DFT results

Formula	Symmetry	System	Theory	Remark	Result
TiV₂NbO₈	Cmm2	+3.38% shear strain between [001] and [100]	PBEsol	-	density of states within about 0.4 eV of the Fermi level 0.382 states/eV per atom; spin polarisation near the Fermi level 82.37 %; largest spin moment on one atom 1.380 μB; energy relative to the unstrained cell 4.013 meV/atom; shear stress 3.650 GPa
Ag₁₂Sn₃Sb	Pmm2	-	LDA	-	density of states within about 0.4 eV of the Fermi level 0.266 states/eV per atom
Ge₂Au₂Te₅	P-3m1	P-3m1 order with 14% unlike pairs	vdW-DF2	-	density of states within about 0.4 eV of the Fermi level 0.477 states/eV per atom
CdSnZnO3	P4mm	-	LDA	-	density of states within about 0.4 eV of the Fermi level 0.139 states/eV per atom
V10Sn3Si3	P-62m	-	LDA (VWN)	-	density of states within about 0.4 eV of the Fermi level 0.880 states/eV per atom
TiV₃O₈	Cm	-	PBEsol	-	density of states within about 0.4 eV of the Fermi level 0.425 states/eV per atom; spin polarisation near the Fermi level 84.63 %; largest spin moment on one atom 1.066 μB
VSi₅C₆	P-4m2	+2.25% uniaxial strain along [001], other dimensions held	GFN1-xTB (tight binding)	-	density of states within about 0.4 eV of the Fermi level 0.395 states/eV per atom; energy relative to the unstrained cell 4.376 meV/atom; uniaxial stress, positive in tension 5.340 GPa
SnCd₅O₆	P31m	-	PBEsol+D3(BJ)	-	density of states within about 0.4 eV of the Fermi level 0.109 states/eV per atom
lautite (CuAsS)	Pnma	-	r2SCAN	-	density of states within about 0.4 eV of the Fermi level 0.070 states/eV per atom
WFe₂B₃	Amm2	-	PBE	-	density of states within about 0.4 eV of the Fermi level 0.633 states/eV per atom; spin polarisation near the Fermi level -30.10 %; largest spin moment on one atom 1.560 μB
Pb₃Si₄C₃Ge₄	R3m	-	PBEsol	-	density of states within about 0.4 eV of the Fermi level 0.277 states/eV per atom
Cu2FeSnSe4	I-42m	+1% biaxial strain in the (001) plane	PBEsol	-	density of states within about 0.4 eV of the Fermi level 0.411 states/eV per atom; largest spin moment on one atom 2.919 μB; energy relative to the unstrained cell 0.969 meV/atom; mean in-plane stress, positive in tension 0.677 GPa
TaW3S6Te2	P3m1	-	r2SCAN	doubtful	density of states within about 0.4 eV of the Fermi level 0.219 states/eV per atom
Nb₃TiO₈	P2/m	-1.5% uniaxial strain along [001]	PBEsol	-	density of states within about 0.4 eV of the Fermi level 0.477 states/eV per atom; energy relative to the unstrained cell 1.049 meV/atom; uniaxial stress, positive in tension -1.888 GPa
Zr₁₀Al₃As₃	P-62m	-	PBE	-	density of states within about 0.4 eV of the Fermi level 0.604 states/eV per atom
Co₄B₃	C2/c	+3% uniaxial strain along [010]	PBEsol	-	density of states within about 0.4 eV of the Fermi level 0.926 states/eV per atom; spin polarisation near the Fermi level -17.32 %; largest spin moment on one atom 0.238 μB; energy relative to the unstrained cell 5.866 meV/atom; uniaxial stress, positive in tension 7.805 GPa